First-principles data

PBEsol ΔSCF on HSE06 geometries predicts that a Si atom (bonded to 1 H at 1.48 Å and 3 N at 1.75 to 1.80 Å; 1.0 Å into the amorphous Si3N4 from the interface at the N face (000-1) of GaN) in a stack of Si3N4 on the polar faces of GaN (remark: atoms' shifts narrowly missed their lab check; one small model of the interface; the frozen core made Si's shifts 12% too large in test molecules) has a core-level Si 2p binding-energy shift (relative to the mean line inside the amorphous Si3N4) of -0.23 eV, an initial-state part of the Si 2p shift (relative to the mean line inside the amorphous Si3N4) of -0.18 eV and a final-state (screening) part of the Si 2p shift (relative to the mean line inside the amorphous Si3N4) of -0.05 eV. HSE06 gives a vacancy of Si next to interstitial F in diamond cubic Si (space group Fd-3m) (charge 0, spin 1/2, about Cs symmetry, nucleus: Si with 4 Si at 2.36 Å, 5.85 Å from the atom with the most spin, mean of 2 alike) (remark: the isotropic part lacks core polarization) an isotropic ²⁹Si hyperfine coupling a of -16.7 MHz and an axial ²⁹Si hyperfine coupling b (A∥ = a + 2b) of -2.10 MHz. PBEsol on r2SCAN geometries gives Ge migration by the interstitial mechanism in MoSi2 (space group I4/mmm) (remark: not checked against measurements; a lower, disordered structure isn't counted) a migration barrier (within the (001) plane) of 0.80 eV and a migration barrier (in all three dimensions) of 2.83 eV. LAK on r2SCAN geometries predicts that an In atom (neighbours O at 2.17, 2.20, 2.23, 2.27, 2.30 and 2.39 Å; H at 1.97 Å; nearest metal In at 3.28 Å; 1.97 Å from the defect) at an O vacancy holding two H (charge 0; as two H on metals; the missing O was bonded to 3 In; nearest metals In at 1.9 Å, In at 2.1 Å, In at 2.1 Å, In at 3.7 Å and In at 3.7 Å) in a-In-Ga-O (cation ratio In:Ga = 3:1) (remark: such values missed their lab check, which had only other elements; a learned potential made the glass) has a quadrupole coupling C_Q of ¹¹⁵In of 76 MHz and a field-gradient asymmetry η of 0.89. HSE06+rVV10 on r2SCAN+rVV10 geometries predicts that Na adatom on free-standing DV-graphene with 4 rim C atoms exchanged for O (remark: the same calculation in r2SCAN+rVV10 missed its lab check) has a binding energy (at its deepest site, against the free atom, positive if bound) of 1.71 eV, an energy relative to the free atom (at the transition state for passing through) of -0.76 eV, an energy relative to an adatom on the pristine sheet (at its deepest site) of -0.91 eV and an energy relative to an adatom on the pristine sheet (at the transition state for passing through) of 0.04 eV. r2SCAN-D4/SMD//B3LYP-D4 gives the aqueous cleavage of the Si-Ge bond of Si(GeH3)(OH)2-GeH3 (a cluster model of SiGe) by HCl (3 further explicit waters, etchant at 1 mol/L, its parts already together, direct path with no adduct) (remark: this method missed its lab check; the change with temperature is unreliable; ωB97M-V's barriers for Ge and SiGe are far above those from measured etch rates) a log10 of the Eyring rate per bond in s⁻¹ (80 °C, 1 mol/L of preassociated etchant) of -2.9. LAK on r2SCAN geometries predicts that an In atom (bonded to 5 O at 2.09 to 2.23 Å) in amorphous In-Ga-Zn oxide (In:Ga:Zn = 1:3:2) (defect-free, quenched sample 2) (remark: such values missed their lab check, which had only other elements; a learned potential made the glass) has a quadrupole coupling C_Q of ¹¹⁵In of 237 MHz. r2SCAN ΔSCF gives a Zn atom (neighbours O at 1.96, 1.97, 2.02 and 2.09 Å; nearest metal Ga at 3.11 Å) in amorphous InGaZnO4 of low density (5.53 g/cm³) (defect-free, quenched sample 7) (remark: not checked against measurements; a learned potential made the glass) a core-level Zn 2p binding-energy shift (relative to its element's mean in the defect-free film) of 0.07 eV. harmonic transition-state theory on r2SCAN+rVV10//rev-vdW-DF2 gives the decomposition of CH2CH* to C2H2* and H* on the Sc/Si-terminated (010) surface of ScSi indexed with c < a < b (remark: the same calculation in rev-vdW-DF2 missed its lab check on barriers; the program warned about an electronic state) a log10 of the backward rate constant in s⁻¹ (300 °C, per site at unit coverages) of 3.6. CCSD(T)//ωB97X-D3(BJ) predicts that the gas-phase ion-pair formation e⁻ + TaCl2(OMe) → TaCl(OMe)⁺ + Cl⁻ + e⁻ (remark: not checked against measurements) has a thermochemical threshold energy at 0 K of 8.44 eV. scalar-relativistic MP2 gives an isolated pair of neutral Si atoms (lowest electronic state found, spin-unrestricted) (remark: unlike r2SCAN's) a net number of unpaired spins (0.125 Å apart) of 2 and a net number of unpaired spins (1.8 Å apart) of 0.00. RPBE//rev-vdW-DF2 predicts that the reaction Al(CH3)3* + RuOF4* → Al(CH3)3F* + RuOF3* on Ru(0001) (remark: this method puts whole depositions too far uphill; a bond is so stretched that an adsorbate may be little more than its pieces; a pose with a barely broken bond is lower) has a reaction energy (each species adsorbed separately) of -2.03 eV. r2SCAN-D4//ωB97X-D3(BJ) gives dissociative electron ionisation of an isolated CoCl(CO) molecule giving neutral Co(CO), Cl⁺ and 2 outgoing electrons (remark: not checked against measurements) a thermochemical threshold energy at 0 K of 17.72 eV. LAK on r2SCAN geometries gives P-doped 4H-SiC (P6₃mc, 3.0×10²¹ cm⁻³, 6.25% of Si sites substituted) (neutral impurity under periodic boundary conditions, cubic-like (k) site surrounded by 4 C, site-symmetry group 3m, cell held at the undoped r2SCAN lattice, without spin-orbit coupling) (remark: not checked against measurements; another form is close in energy, and other methods may prefer it; the Fermi level is uncertain) a Fermi level above the conduction band edge of 0.394 eV. r2SCAN gives an O atom (bonded to 1 In, 1 Ga and 1 Zn; 3.86 Å from the defect) at interstitial H (charge -1; as a hydroxyl; nearest metals Ga at 2.4 Å, Zn at 2.7 Å, Ga at 2.8 Å, Zn at 2.8 Å and Zn at 3.0 Å) in amorphous In-Ga-Zn oxide (In:Ga:Zn = 3:1:1) (remark: not checked against measurements; a learned potential made the glass; it may ionize in a larger cell; metals trap two of the electrons, and in HSE06 such forms are almost never as stable as charge +1; includes a lasting rearrangement of the glass; without the cell's charged background, about 0.2 eV higher per unit of positive charge; with the core hole its sign may differ) an initial-state O 1s binding-energy shift (relative to its element's mean in the defect-free film) of -0.27 eV and an initial-state O 1s binding-energy shift (relative to the same atom without the defect) of 0.03 eV. HSE06 predicts that an O vacancy with added 2 F near the interface of amorphous HfO2 on amorphous InGaZn4O7 (0.9 Å into the amorphous InGaZn4O7 from interface 2) (remark: one site in one model; a nearby site is lower; a lower state of another sort isn't counted; a lower structure may be missing; not checked against measurements) has a binding energy (positive if bound) relative to 2 separate atoms of interstitial F 6.1 Å into the amorphous InGaZn4O7 (Fermi level at the VBM of amorphous InGaZn4O7) of 4.18 eV and a binding energy (positive if bound) relative to 2 separate atoms of interstitial F 6.1 Å into the amorphous InGaZn4O7 (Fermi level at mid-gap of amorphous InGaZn4O7) of 4.18 eV. rev-vdW-DF2//r2SCAN+rVV10 gives the reaction Si3H8(g) + H* → Si2H5* + SiH4(g) (exchange with a surface group; the molecule's Si atom gives one of its own H atoms to the leaving group, and takes the surface's) at a surface Ge atom next to Ge on H-passivated Si(001)-(2×1) (cell cross-section 2.36 nm² parallel to the surface) (remark: not checked against measurements) an activation barrier (from the adsorbed state) of 1.67 eV, a transition-state energy (relative to the separated reactants) of 1.23 eV, a reverse barrier (from the adsorbed products) of 1.97 eV and an overall barrier (largest rise from any state to a later one, desorption included) of 1.67 eV. r2SCAN+rVV10 predicts that the reaction MoCl5 → MoCl4* + Cl* at a full inhibitor layer of 3-hexyne (bound by hexyne → C6H9* + ½ H2; 3.4 per nm²) on clean W(110) (cell footprint 1.48 nm²) (remark: not checked against measurements; the inhibitors move aside, over an unknown barrier; the top may be a constrained point on the way into the layer) has a transition-state energy (relative to the separated reactants) of -0.01 eV and a shift of the transition-state energy by the inhibitor (inhibited less uninhibited surface, each at its best site) of 6.75 eV. PBE0-D3(BJ) on r2SCAN+rVV10 geometries gives the reaction Si-O + HF → Si-F + H-O of one molecule with one Si-O bond in low-k organosilicate glass (SiCOH) with a 2:3 CH3:Si ratio (Si27C18O45H54 supercell) (one representative site, d(Si–O) = 1.63 Å, ∠Si–O–Si = 145°, attacked Si bound to 3 O + 1 C, leaving O to 2 Si) (remark: the same calculation in r2SCAN+rVV10 missed its lab check on reaction energies; the glass is a bond-switching model) a reaction energy (from the free gas and the empty glass, negative if favourable) of -0.23 eV. LDA gives wurtzite GaN with Sc on 25% of the cation sites, with the dopants filling adjacent basal planes in turn (stress-free, Ga36Sc12N48 cell) (remark: not checked against measurements) a static permittivity perpendicular to c (at fixed strain) of 10.97 and a static permittivity along c (at fixed strain) of 11.82. r2SCAN+rVV10 predicts that one NO molecule in amorphous SiCN:H dielectric whose H atomic fraction is 21% (represented by Si46N32C26H28) (min.-energy site, 1 cell, d(center–nearest atom) = 2.15 Å in pristine glass, min. contact d(N···H) = 2.45 Å) (remark: not checked against measurements; the glass is a bond-switching model; bonds of the glass change; the search can miss sites where the gas takes an electron or reacts; for the intact gas, which may also react with the glass) has a solution energy (from the free gas, negative if bound) of -0.40 eV and a zero-point correction to the solution energy of 0.03 eV. PBEsol predicts that beta-brass (ZnCu) (space group Pm-3m) (relaxed using the r2SCAN functional) has a ballistic conductance per area (across the (001) plane) of 1.05 ×10¹⁵ S/m², a ballistic conductance per area (across the (110) plane) of 1.03 ×10¹⁵ S/m² and a ballistic conductance per area (across the (111) plane) of 1.10 ×10¹⁵ S/m². LAK on r2SCAN geometries predicts that an O atom (bonded to 1 In and 2 Ga; 3.40 Å from the defect) at an O vacancy holding two H (charge 0; as two H on metals; the missing O was bonded to 2 In and 1 Ga; nearest metals Ga at 1.9 Å, In at 2.1 Å, In at 2.2 Å, Ga at 3.6 Å and In at 3.7 Å) in a-In-Ga-O (cation ratio In:Ga = 1:1) (remark: such values missed their lab check; a learned potential made the glass) has a quadrupole coupling C_Q of ¹⁷O of 5.03 MHz. HSE06 ΔSCF on r2SCAN geometries predicts that the (N_i–Si_Al) defect complex in AlN (charge 0, atom: Al with 5 N at 1.91 to 2.05 Å, 2.0 Å from the defect) (remark: such values missed their lab check, which had only other elements) has a core-level Al 2p binding-energy shift (relative to the perfect crystal) of 0.17 eV. RPBE//r2SCAN+rVV10 gives the reaction Ga* + 3 F* + 2 CH4(g) → Ga vacancy + GaF(CH3)2(g) + 2 HF(g) at a top Ga atom (originally bonded to 5 F) on amorphous-phase GaF3 (simulation cell with a 1.39 nm² cross-section parallel to the surface) (remark: r2SCAN+rVV10 missed its lab check on which materials etch; one site of one small amorphous model) an overall reaction energy per atom removed of 3.20 eV. detailed balance with unit sticking on optB88-vdW//rev-vdW-DF2 gives H2 on the (0001) surface of cobalt (remark: the same calculation in rev-vdW-DF2 missed its lab check on binding energies) a log10 of the desorption rate constant in s⁻¹ (200 °C) of 12.4, a log10 of the desorption rate constant in s⁻¹ (300 °C) of 12.7 and a log10 of the desorption rate constant in s⁻¹ (400 °C) of 12.9. r2SCAN-D4//ωB97X-D3(BJ) predicts that gaseous PH(CF3) (name: hydrido(trifluoromethyl)phosphorus) (remark: not checked against measurements) has a vertical ionization energy of 10.50 eV, an adiabatic ionization energy (the cation is rearranged) of 8.34 eV, a vertical electron affinity of 1.75 eV, an adiabatic electron affinity of 1.94 eV and an anion vertical detachment energy of 2.05 eV. HISS gives N≡Si3 in place of •C≡Si3 near the {0001} 4H-SiC–SiO2 interface (1.0 Å deep in 4H-SiC, interface 2, C-face (000-1) 4H-SiC/SiO2) (remark: one site in one model; shallow levels aren't counted) a stable charge across the gap of 4H-SiC of 0.00 e. r2SCAN + T-matrix and Boltzmann transport predicts that I on C's site in 3C-SiC (space group F-43m) (charge +3, no free-carrier scattering, 1e20 defects/cm³, 300 K, relaxation-time approximation) (remark: this method missed its lab check on dopants that give free carriers; the defect's scattering is probably a little low; may not be converged in the phonon mesh) has a phonon frequency (below which 50% of the heat is carried) of 2.0 THz and a phonon mean free path (below which 50% of the heat is carried) of 1500 nm. r2SCAN predicts that clean, atomically flat fcc Ir(110) (surface cell area 125 Å²) (remark: not checked against measurements) has a fraction of reflected electrons that keep their in-plane wavevector of 1 and a fraction of electrons reflected into another band of 0.24. HSE06 + a hydrogenic model with r2SCAN's band mass predicts that Na_i in tetragonal TiPbO3 (remark: a lower state may be missing; the host's gap is unsure; this method missed its lab check) has a transition level above valence band (+1/0) of 3.14 eV and a transition level below conduction band (+1/0) of 0.01 eV. B2GP-PLYP-D3(BJ)//ωB97X-D3(BJ) gives the gas-phase ion-pair formation e⁻ + Ni(CO)(PH3) → Ni(PH3)⁻ + CO⁺ + e⁻ (remark: not checked against measurements; the double hybrid and the other functionals disagree) a thermochemical threshold energy at 0 K of 17.33 eV.